## near-interface H-decorated C_Si defect in the polar-face SiO$_{2}$/4H-SiC stack, distance from interface 2 3.8 Å, within 4H-SiC, (000$\bar{1}$) C-face in contact with SiO$_{2}$
TASK results
remark: one site in one model; shallow levels aren't counted; the passivant doesn't stay bonded at the defect
favoured charge state with the Fermi energy at the 4H-SiC VBM: 1 e
stable charge state at the CBM of 4H-SiC: -1 e